Relaxed structures from a DFT study of these cases:
- C on O's site with added H near the interface of amorphous HfO2 on amorphous InGaZn4O7
- C on O's site near the interface of amorphous HfO2 on amorphous InGaZn4O7

They can include metastable forms and reference structures, such as a clean host or a free molecule. Learned potentials proposed many of the starting structures, and made any amorphous part.

A periodic cell (CGa11Hf40In11O156Zn44, charge +4), relaxed in r2SCAN:
263
Lattice="11 0 0 0 11 0 0 0 26.5684" pbc="T T T"
O 4.364 8.563 0.145
O 10.972 7.064 0.538
O 2.957 6.411 0.646
In 1.578 2.407 0.888
O 6.757 8.893 0.936
O 9.744 9.426 0.906
Zn 7.347 7.05 1.083
Zn 0.208 10.703 1.069
O 6.206 5.487 1.317
Zn 5.929 1.729 1.454
O 1.336 4.378 1.479
Zn 2.851 8.279 1.468
O 5.189 10.914 1.548
In 7.992 10.435 1.556
O 1.839 9.846 1.679
Zn 4.447 5.954 1.936
O 10.959 1.469 2.042
Zn 10.287 7.893 2.183
Zn 3.357 10.943 2.189
O 7.842 1.342 2.299
O 2.696 1.744 2.516
Zn 5.526 9.089 2.54
O 8.977 3.972 2.61
Zn 7.018 4.306 2.649
Ga 9.373 2.203 2.742
O 5.523 3.152 2.668
O 8.523 7.119 2.732
O 4.246 7.714 2.892
Zn 1.547 5.056 3.233
O 3.526 5.297 3.567
O 0.21 6.446 3.615
O 7.069 9.871 3.597
In 3.798 3.114 3.743
Zn 1.039 1.656 3.791
In 9.235 5.538 3.978
O 10.298 9.056 3.998
O 4.068 10.481 4.055
Zn 8.217 8.474 4.19
O 1.77 3.377 4.434
Zn 5.855 0.171 4.453
O 9.994 1.679 4.498
O 7.266 4.895 4.592
Ga 3.718 6.896 4.597
Ga 0.439 7.837 4.834
O 2.265 8.209 4.769
Zn 10.085 10.765 4.858
O 5.111 2.014 5.061
O 1.328 0.159 5.24
Ga 2.803 9.935 5.185
Zn 6.425 3.377 5.355
O 10.211 4.732 5.724
O 8.428 7.323 5.743
O 5.13 7.364 5.716
Zn 1.2 4.431 5.948
Zn 9.632 2.878 6.023
Zn 6.639 6.159 6.002
O 2.56 5.826 6.159
O 8.871 10.443 6.328
O 6.012 10.869 6.49
O 0.285 7.595 6.645
O 7.828 2.443 6.73
Zn 4.794 1.432 6.844
O 5.381 4.514 6.751
Zn 5.379 8.969 6.772
Ga 1.213 1.025 6.893
O 3.38 9.41 6.944
O 0.426 2.659 7.026
Ga 7.643 0.587 7.054
In 9.746 6.199 7.207
Zn 2.18 7.543 7.169
Zn 8.484 8.757 7.168
O 2.979 1.145 7.55
Zn 3.793 5.214 7.551
O 7.732 5.602 7.736
O 6.727 8.568 8.192
C 0.496 10.606 8.192
In 6.705 3.871 8.277
O 5.37 2.209 8.535
Ga 3.154 10.514 8.496
O 1.347 9.718 8.624
O 10.55 4.968 8.737
O 3.275 6.886 8.728
O 9.265 7.719 8.722
O 10.345 10.551 8.681
Zn 0.656 3.404 8.84
O 7.761 0.461 8.921
O 2.499 4.155 8.993
Zn 3.529 2.535 9.243
In 7.175 6.767 9.408
Zn 9.109 1.605 9.629
O 4.52 9.975 9.593
O 5.755 5.149 9.835
Zn 4.376 8.024 9.819
O 7.88 3.109 10.04
In 10.482 8.769 10.04
In 6.929 9.788 9.98
O 2.631 0.701 10.112
O 10.923 1.905 10.088
Zn 6.377 1.829 10.165
Ga 10.236 5.747 10.332
In 2.442 5.851 10.392
O 0.588 7 10.629
O 6.082 8.012 10.829
Ga 1.01 0.614 10.926
O 8.513 6.144 10.939
O 4.349 2.539 11.045
O 8.725 9.178 11.221
O 6.414 0.344 11.314
In 4.266 0.256 11.414
Zn 5.151 4.28 11.366
O 0.696 9.867 11.408
Zn 8.333 4.238 11.557
O 10.474 4.44 11.636
O 3.518 7.495 11.591
Zn 10.499 2.601 12.07
O 2.321 4.683 12.124
Zn 1.895 8.445 12.208
Zn 2.784 2.702 12.386
Zn 8.275 7.548 12.426
O 1.088 1.523 12.591
O 9.025 1.499 12.613
Zn 9.012 10.549 12.561
Ga 5.081 8.003 12.651
O 4.884 9.832 12.858
Zn 0.486 5.398 13.044
Zn 6.41 0.111 13.303
O 3.883 1.172 13.292
O 4.974 4.286 13.28
O 8.15 4.151 13.449
O 6.611 7.145 13.365
O 1.305 7.095 13.539
O 9.483 6.657 13.765
Zn 0.919 10.846 13.79
Zn 3.231 5.04 13.865
Zn 6.52 5.207 13.857
O 2.317 9.484 13.939
O 7.597 9.8 13.953
O 10.249 9.911 13.983
O 6.557 1.887 14.079
Ga 8.341 2.406 14.204
Zn 10.673 8.035 14.331
O 2.684 3.129 14.39
O 10.85 4.162 14.503
Zn 3.856 10.539 14.521
O 4.515 7.838 14.556
Hf 4.738 2.43 14.739
Hf 0.95 2.597 15.22
Hf 9.22 5.245 15.23
Hf 2.518 7.773 15.179
O 9.711 1.673 15.376
O 1.352 0.631 15.519
Hf 6.451 7.771 15.54
Hf 8.844 10.243 15.53
O 2.789 5.802 15.554
O 7.21 5.854 15.593
O 4.651 0.779 15.953
O 8.126 3.624 16.02
O 4.861 3.907 16.103
O 0.657 8.025 16.055
O 8.422 8.354 16.084
O 7.548 0.546 16.393
O 2.975 9.023 16.788
O 5.832 9.225 16.844
O 1.658 3.329 16.869
O 10.302 9.985 16.876
O 9.754 6.012 16.96
O 5.374 6.69 16.987
Hf 1.344 10.303 17.126
Hf 8.71 2.079 17.31
Hf 3.203 4.776 17.276
Hf 6.516 4.755 17.362
Hf 5.796 0.159 17.565
Hf 10.245 7.903 17.564
O 10.134 3.538 18.078
Hf 4.405 8.034 18.11
O 1.877 0.814 18.217
O 7.202 3.014 18.294
O 2.94 6.48 18.35
O 10.149 1.053 18.381
O 4.813 4.449 18.522
Hf 0.777 2.392 18.665
O 7.616 5.88 18.669
O 0.711 9.092 18.7
O 7.47 0.443 18.854
O 8.84 8.647 18.915
O 4.624 10.008 18.852
O 0.073 6.581 19.111
O 5.082 1.598 19.161
O 2.232 3.979 19.181
Hf 9.454 5.127 19.211
Hf 9.213 10.627 19.619
O 5.525 7.537 19.766
Hf 4.153 3.361 20.106
Hf 1.651 5.721 20.217
Hf 7.112 2.067 20.298
Hf 7.588 7.728 20.259
O 8.551 3.665 20.415
Hf 4.328 0.09 20.515
O 0.51 2.118 20.613
Hf 1.133 8.988 20.623
O 2.369 10.522 20.665
O 10.813 4.714 20.812
O 2.585 7.565 20.814
O 8.847 1.158 20.856
O 8.848 6.422 20.949
O 10.728 10.406 21.032
O 3.31 1.821 21.13
O 5.844 3.483 21.124
O 8.181 9.565 21.199
O 3.454 4.986 21.253
O 6.104 0.589 21.407
Hf 9.837 2.765 21.681
Hf 4.635 7.382 21.672
O 4.67 9.484 21.79
Hf 1.569 0.947 21.939
O 10.908 7.92 22.028
O 6.644 7.992 22.146
O 1.317 5.831 22.373
Hf 10.076 5.931 22.535
O 5.693 5.889 22.614
O 7.808 2.566 22.7
Hf 6.516 10.052 22.679
O 1.447 9.666 22.932
Hf 9.878 9.863 22.907
O 10.792 1.129 23.042
O 1.63 3.051 22.953
Hf 6.468 4.088 23.025
Hf 2.823 4.533 23.179
O 10.218 3.95 23.289
O 3.562 7.335 23.379
Hf 1.514 7.628 23.45
O 8.187 5.473 23.463
O 8.235 10.875 23.526
O 2.558 0.839 23.722
O 4.552 3.464 23.66
O 8.829 8.231 23.742
Hf 7.052 7.1 24.09
O 5.676 0.599 24.242
O 10.916 6.708 24.467
O 6.016 8.902 24.487
Hf 0.378 2.476 24.61
Hf 7.691 1.464 24.675
O 2.402 5.663 24.827
O 10.722 9.686 24.778
Hf 4.055 1.838 24.899
Hf 1.822 10.401 24.944
O 7.117 3.54 25.003
Zn 9.03 4.164 24.982
O 9.455 2.063 25.212
O 5.577 6.085 25.243
O 2.115 8.408 25.255
O 2.313 2.903 25.541
Hf 3.883 7.126 25.464
Hf 9.845 8.06 25.654
O 10.868 4.123 25.791
O 3.61 0.001 25.851
O 8.173 6.985 25.884
O 0.827 0.831 26.045
Hf 5.509 10.138 26.096
O 7.247 0.322 26.311
Zn 5.862 4.362 26.291
Hf 1.091 5.566 26.441
O 5.046 2.575 26.456

A periodic cell (CGa11Hf40In11O156Zn44, charge +4), relaxed in r2SCAN:
263
Lattice="11 0 0 0 11 0 0 0 26.5684" pbc="T T T"
O 4.337 8.536 0.213
O 10.927 7.107 0.585
In 1.505 2.465 0.824
O 2.816 6.454 0.863
O 9.698 9.504 0.85
O 6.748 8.895 0.969
Zn 0.188 10.737 1.011
Zn 7.373 7.058 1.093
O 6.261 5.484 1.321
Zn 5.894 1.73 1.389
O 1.121 4.398 1.42
Zn 2.838 8.38 1.506
In 7.951 10.47 1.569
O 5.136 10.919 1.559
O 1.812 9.934 1.761
O 10.901 1.502 1.953
Zn 4.565 6.007 1.969
Zn 10.221 8.057 2.128
Zn 3.335 0.05 2.234
O 7.782 1.355 2.366
O 2.622 1.887 2.538
O 5.429 3.192 2.545
O 8.932 3.957 2.625
Zn 1.842 5.64 2.6
Zn 5.512 9.125 2.561
Ga 9.343 2.194 2.741
Zn 6.978 4.254 2.671
O 8.591 7.133 2.76
O 4.282 7.708 2.95
O 3.517 5.277 3.556
O 7.071 9.866 3.614
Zn 1.008 1.631 3.652
In 3.825 3.136 3.795
O 0.405 6.24 3.816
In 9.25 5.516 3.953
O 10.342 9.019 3.965
O 4.087 10.552 4.08
Zn 8.229 8.482 4.215
Zn 5.899 0.228 4.441
O 10.097 1.681 4.44
O 7.239 4.982 4.568
Ga 3.747 6.945 4.643
O 2.281 8.299 4.697
Ga 0.498 7.839 4.79
Zn 10.28 10.755 4.939
O 5.224 2.082 5.014
O 1.947 3.062 5.053
O 1.381 0.257 5.177
Ga 2.797 10.004 5.182
Zn 1.178 4.895 5.332
Zn 6.563 3.426 5.43
O 10.23 4.678 5.722
O 8.42 7.305 5.777
O 5.152 7.45 5.776
Zn 9.689 2.807 6.021
O 2.667 5.954 6.002
Zn 6.612 6.177 6.021
O 8.865 10.446 6.222
Ga 1.626 1.744 6.34
O 7.857 2.438 6.543
O 6.022 10.915 6.485
O 0.339 7.457 6.591
O 5.347 4.482 6.779
Zn 5.376 9.052 6.825
Zn 4.997 1.625 6.852
Ga 7.683 0.641 6.967
O 3.201 9.44 7
C 0.205 9.722 7.009
Zn 8.361 8.831 7.098
In 9.72 6.16 7.197
Zn 2.189 7.496 7.209
O 3.126 1.271 7.3
O 0.103 2.128 7.312
Zn 3.658 5.098 7.446
O 7.653 5.566 7.816
O 0.491 9.874 8.111
O 6.737 8.764 8.238
Ga 3.231 10.716 8.358
In 6.369 4.051 8.565
O 9.266 7.825 8.558
O 8.191 0.61 8.742
O 5.513 2.095 8.667
Zn 0.724 3.508 8.701
O 10.685 5.13 8.748
O 3.214 6.815 8.687
O 2.599 4.014 8.805
Zn 9.948 1.226 8.966
Zn 3.625 2.442 9.328
In 7.382 6.949 9.327
O 4.459 9.997 9.528
O 2.443 0.664 9.743
Zn 4.256 8.033 9.719
Zn 7.062 1.638 9.986
O 5.031 4.866 10.015
O 0.151 2.232 10.051
In 10.105 8.813 10.151
In 6.579 9.679 10.294
In 3.098 5.507 10.402
Ga 10.433 5.859 10.385
O 7.288 3.488 10.48
O 10.374 10.797 10.464
O 5.959 7.649 10.6
O 0.471 7.375 10.68
Ga 0.98 0.605 10.887
O 8.63 6.216 10.866
O 4.107 2.197 11.217
O 8.421 9.006 11.348
O 7.042 0.376 11.38
In 3.784 0.054 11.535
Zn 5.513 3.643 11.474
O 3.52 7.357 11.546
Zn 8.442 4.416 11.724
O 10.538 4.663 11.765
Zn 10.622 2.771 11.869
Zn 1.81 8.232 11.915
O 1.843 10.162 11.901
Zn 8.984 10.917 12.048
O 5.22 9.656 12.091
O 2.319 4.76 12.198
Zn 2.661 2.806 12.33
O 1.108 1.623 12.527
O 9.097 1.841 12.467
Zn 8.211 7.431 12.506
Ga 4.989 7.916 12.601
Zn 6.248 0.047 13.211
Zn 0.536 5.589 13.184
O 5.117 4.101 13.303
O 6.457 7.069 13.362
O 4.246 0.675 13.535
O 8.193 4.308 13.631
O 1.32 7.347 13.551
O 10.07 10.109 13.652
Zn 3.451 4.968 13.838
Zn 0.926 10.947 13.76
O 9.478 6.784 13.851
Ga 8.353 2.487 14.028
O 6.648 1.821 14.109
Zn 6.459 5.178 14.09
O 2.894 2.997 14.305
Zn 10.63 8.288 14.264
O 7.148 9.697 14.317
O 4.402 8.305 14.481
O 10.9 4.369 14.65
Hf 4.848 2.293 14.831
O 2.07 9.8 14.902
Zn 3.991 10.297 14.912
Hf 1.137 2.858 15.202
O 9.389 1.639 15.31
Hf 2.413 7.756 15.321
Hf 8.784 10.461 15.344
Hf 9.232 5.399 15.382
Hf 6.558 8.024 15.433
O 1.007 0.971 15.537
O 2.918 5.787 15.458
O 7.219 6.054 15.685
O 0.525 7.721 16.016
O 5.025 3.86 16.088
O 8.469 8.459 16.092
O 4.681 0.775 16.179
O 8.168 3.853 16.238
O 10.372 9.984 16.438
O 7.555 0.473 16.595
O 1.851 3.466 16.879
O 5.761 9.1 16.916
Hf 1.337 10.389 16.912
O 5.124 6.45 17.047
O 2.846 8.803 17.088
O 9.717 6.077 17.216
Hf 8.721 2.139 17.276
Hf 3.4 4.86 17.299
Hf 6.553 4.753 17.426
Hf 10.096 8.079 17.448
Hf 5.838 0.102 17.732
O 1.933 0.842 18.07
O 10.215 3.544 18.086
Hf 4.4 7.939 18.171
O 10.12 1.012 18.294
O 7.179 2.889 18.333
O 2.912 6.381 18.517
Hf 0.85 2.382 18.614
O 4.856 4.285 18.587
O 0.363 9.39 18.563
O 7.586 5.857 18.793
O 8.727 8.668 18.907
O 4.705 9.884 18.953
O 7.427 0.289 19.059
O 5.061 1.493 19.249
Hf 9.487 5.158 19.243
O 2.263 3.871 19.284
O 0.238 6.868 19.381
Hf 9.281 10.617 19.595
O 5.525 7.437 19.846
Hf 4.123 3.226 20.15
Hf 1.727 5.666 20.261
Hf 7.583 7.692 20.295
Hf 7.131 1.983 20.355
O 8.588 3.628 20.382
Hf 0.982 8.753 20.376
O 0.55 1.994 20.549
O 2.326 10.303 20.514
Hf 4.291 10.943 20.572
O 10.864 4.68 20.774
O 8.913 1.109 20.876
O 2.564 7.553 20.936
O 8.895 6.404 20.97
O 10.799 10.308 21.035
O 3.265 1.647 21.176
O 5.836 3.403 21.15
O 3.517 4.989 21.292
O 8.27 9.497 21.283
O 6.086 0.501 21.465
Hf 9.921 2.733 21.607
Hf 4.63 7.311 21.714
Hf 1.526 0.69 21.841
O 4.624 9.403 21.904
O 10.891 7.937 22.07
O 6.639 7.955 22.179
O 1.311 5.827 22.434
Hf 10.107 5.9 22.551
O 7.807 2.499 22.685
O 5.719 5.85 22.701
Hf 6.497 10.005 22.734
Hf 9.814 9.817 22.838
O 1.648 3.159 22.942
O 10.783 1.09 22.961
Hf 6.48 4.024 23.012
O 1.58 9.691 22.95
O 10.221 3.908 23.23
Hf 2.872 4.574 23.225
O 3.557 7.192 23.449
Hf 1.548 7.689 23.381
O 8.212 5.432 23.491
O 4.566 3.416 23.65
O 8.21 10.804 23.59
O 2.385 0.916 23.745
O 8.822 8.164 23.755
Hf 7.039 7.038 24.116
O 5.66 0.527 24.254
Hf 0.449 2.405 24.492
O 10.96 6.685 24.515
O 6.002 8.842 24.546
Hf 7.7 1.44 24.663
O 10.734 9.646 24.715
Hf 4.025 1.803 24.853
Zn 9.038 4.072 24.917
Hf 1.802 10.38 24.937
O 7.107 3.499 25
O 2.473 5.558 24.996
O 9.481 2.007 25.136
O 5.539 6.078 25.323
O 2.111 8.367 25.252
O 2.324 2.86 25.532
Hf 3.83 7.085 25.535
Hf 9.83 8.068 25.619
O 10.867 4.058 25.712
O 3.599 10.949 25.802
O 8.171 6.977 25.906
O 0.817 0.812 26.031
Hf 5.489 10.113 26.094
Zn 5.843 4.334 26.284
Hf 0.944 5.582 26.325
O 7.184 0.366 26.355
O 5.007 2.559 26.405

A periodic cell (CGa11Hf40In11O156Zn44, charge +4), relaxed in r2SCAN:
263
Lattice="11 0 0 0 11 0 0 0 26.5684" pbc="T T T"
O 4.334 8.548 0.209
O 10.956 7.052 0.549
O 2.875 6.406 0.743
In 1.47 2.428 0.857
O 6.755 8.883 0.924
O 9.72 9.415 0.922
Zn 7.354 7.035 1.075
Zn 0.184 10.681 1.055
O 6.213 5.489 1.329
Zn 5.927 1.679 1.376
O 1.178 4.381 1.469
Zn 2.8 8.296 1.477
In 7.976 10.41 1.596
O 5.138 10.877 1.605
O 1.795 9.853 1.786
Zn 4.468 5.947 1.934
O 10.876 1.442 2.036
Zn 10.267 7.91 2.179
Zn 3.331 10.944 2.266
O 7.774 1.265 2.471
O 2.628 1.777 2.487
O 5.449 3.171 2.498
Zn 5.505 9.023 2.503
O 8.931 3.913 2.586
Zn 6.977 4.265 2.647
O 8.532 7.1 2.742
Ga 9.317 2.154 2.815
Zn 1.666 5.481 2.872
O 4.216 7.673 2.928
O 3.458 5.234 3.551
O 0.212 6.511 3.583
O 7.037 9.764 3.603
Zn 1.02 1.513 3.662
In 3.848 3.05 3.715
In 9.251 5.488 3.907
O 10.234 9.076 4.092
Zn 8.22 8.414 4.227
O 4.036 10.546 4.175
Zn 5.926 0.168 4.367
O 10.028 1.697 4.55
O 7.278 4.905 4.564
Ga 3.666 6.88 4.617
O 2.236 8.228 4.754
O 5.322 2.01 4.936
O 2.058 2.924 4.895
Ga 0.418 7.867 4.857
Zn 10.107 10.783 5.013
O 1.271 0.149 5.245
Ga 2.742 9.937 5.243
Zn 6.612 3.343 5.39
O 10.195 4.759 5.674
O 5.083 7.333 5.735
Zn 1.164 4.509 5.808
O 8.318 7.308 5.83
Zn 6.614 6.108 6.024
Zn 9.683 2.867 6.124
O 2.572 5.828 6.057
Ga 1.675 1.694 6.274
O 8.947 10.421 6.535
O 6.106 10.828 6.456
O 0.285 7.506 6.647
Zn 5.4 9.001 6.603
Zn 4.993 1.486 6.73
O 5.463 4.428 6.735
O 7.877 2.411 6.812
O 0.477 2.83 7.023
O 3.165 9.376 7.056
Ga 7.677 0.563 7.232
O 3.151 1.175 7.205
In 9.715 6.193 7.241
Zn 8.244 8.748 7.201
Zn 2.12 7.414 7.26
Zn 3.777 5.031 7.359
C 0.07 10.883 7.704
O 7.748 5.471 7.817
O 6.484 8.48 8.225
O 0.362 9.887 8.173
In 6.685 3.76 8.374
Ga 3.244 10.703 8.356
O 5.436 2.053 8.529
O 3.353 6.838 8.673
O 9.091 7.761 8.688
Zn 0.771 3.49 8.85
O 2.727 4.038 8.791
O 10.726 5.138 8.776
O 7.797 0.354 9.062
Zn 4.625 8.134 9.186
Zn 3.612 2.415 9.272
In 7.213 6.654 9.444
O 4.539 10.101 9.521
O 2.417 0.75 9.667
O 5.499 4.941 9.886
Zn 9.086 1.542 10.144
O 10.981 2.187 10.054
Zn 6.353 1.442 10.178
In 10.055 8.802 10.17
O 7.569 3.115 10.319
In 3.431 5.489 10.313
Ga 10.422 5.836 10.408
In 6.718 9.655 10.361
O 10.254 10.774 10.633
O 0.416 7.367 10.696
O 5.884 7.673 10.66
Ga 0.924 0.539 10.774
O 8.579 6.031 10.934
O 4.461 2.053 11.059
Zn 5.702 3.727 11.4
O 8.42 8.892 11.462
In 3.745 10.93 11.487
O 7.155 0.356 11.577
O 1.88 9.974 11.564
Zn 8.546 4.18 11.721
O 2.523 4.415 11.837
O 10.625 4.686 11.832
Zn 1.906 8.074 11.825
Zn 0.015 2.851 11.959
O 3.569 6.933 11.989
O 5.236 9.645 12.115
Zn 8.985 10.801 12.242
Zn 3 2.595 12.342
O 1.311 1.472 12.423
O 9.28 1.964 12.374
Zn 8.205 7.278 12.546
Ga 5.06 7.884 12.582
O 5.147 4.11 13.174
Zn 6.214 0.007 13.288
Zn 0.273 5.772 13.3
Zn 3.418 5.203 13.41
O 4.203 0.748 13.456
O 6.467 7.039 13.453
O 1.273 7.424 13.534
O 8.208 4.286 13.641
O 10.063 10.164 13.749
Zn 0.848 0.116 13.854
O 9.538 6.782 13.894
Ga 8.408 2.455 13.971
O 6.68 1.833 14.072
Zn 6.443 5.113 14.161
O 2.965 3.061 14.28
Zn 10.641 8.36 14.339
O 7.123 9.686 14.403
O 4.432 8.421 14.525
O 10.928 4.39 14.717
Hf 4.897 2.358 14.783
O 2.02 9.892 14.854
Zn 3.972 10.376 14.886
O 2.996 5.847 15.206
Hf 2.449 7.831 15.245
O 9.332 1.573 15.29
Hf 1.293 3.029 15.294
Hf 8.737 10.411 15.439
Hf 9.238 5.406 15.455
Hf 6.512 7.981 15.523
O 1.011 1.141 15.586
O 7.256 6.029 15.737
O 5.192 3.97 15.964
O 0.581 7.691 16.03
O 4.712 0.842 16.135
O 8.484 8.419 16.144
O 8.229 3.845 16.27
O 10.417 9.969 16.452
O 7.565 0.476 16.672
O 5.122 6.62 16.911
Hf 1.361 10.454 16.923
O 2.022 3.626 16.963
O 2.874 8.902 17.017
O 5.811 9.159 17.005
Hf 3.546 5.05 17.075
Hf 8.776 2.129 17.261
O 9.745 6.073 17.263
Hf 6.628 4.703 17.456
Hf 10.193 8.067 17.5
Hf 5.819 0.153 17.752
O 1.957 0.908 18.086
O 10.262 3.546 18.088
Hf 4.383 8.038 18.173
O 10.115 0.995 18.322
O 7.204 2.863 18.321
O 2.938 6.402 18.409
O 4.841 4.314 18.48
O 0.492 9.39 18.557
Hf 0.873 2.425 18.687
O 7.587 5.857 18.797
O 8.803 8.684 18.941
O 4.604 9.972 18.944
O 7.367 0.258 19.128
O 5.062 1.55 19.261
Hf 9.495 5.175 19.271
O 0.234 6.888 19.347
O 2.188 3.844 19.47
Hf 9.247 10.643 19.638
O 5.543 7.5 19.812
Hf 4.12 3.281 20.102
Hf 1.727 5.702 20.236
Hf 7.593 7.735 20.301
Hf 7.11 1.999 20.377
O 8.586 3.638 20.377
Hf 1.007 8.81 20.406
Hf 4.282 0.002 20.602
O 0.493 1.995 20.586
O 2.317 10.369 20.576
O 10.843 4.72 20.804
O 2.606 7.598 20.835
O 8.883 1.131 20.908
O 8.889 6.431 20.968
O 5.83 3.449 21.138
O 10.777 10.329 21.054
O 3.263 1.714 21.182
O 3.566 5.083 21.257
O 8.249 9.522 21.31
O 6.065 0.555 21.514
Hf 9.883 2.754 21.652
Hf 4.63 7.315 21.687
Hf 1.518 0.752 21.883
O 4.64 9.431 21.879
O 10.904 7.944 22.072
O 6.634 7.963 22.177
O 1.344 5.861 22.385
Hf 10.108 5.925 22.556
O 7.81 2.528 22.695
O 5.708 5.863 22.704
Hf 6.491 10.019 22.744
Hf 9.825 9.825 22.877
O 10.77 1.111 22.998
O 1.651 3.164 22.951
Hf 6.471 4.042 23.021
O 1.535 9.705 22.982
Hf 2.885 4.589 23.172
O 10.234 3.933 23.267
O 3.567 7.281 23.419
Hf 1.542 7.688 23.413
O 8.206 5.44 23.471
O 8.209 10.816 23.618
O 4.561 3.423 23.656
O 2.369 0.932 23.783
O 8.834 8.158 23.757
Hf 7.045 7.045 24.108
O 5.662 0.535 24.289
Hf 0.449 2.432 24.523
O 10.968 6.676 24.496
O 6.001 8.852 24.549
Hf 7.696 1.452 24.696
O 10.713 9.648 24.766
Hf 4.013 1.821 24.88
Zn 9.047 4.099 24.947
O 2.47 5.599 24.898
O 7.116 3.517 25.01
Hf 1.787 10.386 24.969
O 9.477 2.027 25.158
O 5.556 6.078 25.311
O 2.104 8.379 25.274
Hf 3.86 7.108 25.504
O 2.315 2.878 25.578
Hf 9.844 8.03 25.641
O 10.884 4.058 25.76
O 3.592 10.961 25.824
O 8.181 6.943 25.899
O 0.796 0.804 26.081
Hf 5.488 10.123 26.106
Zn 5.843 4.336 26.292
O 7.183 0.401 26.415
O 5.026 2.553 26.41
Hf 1.031 5.556 26.354
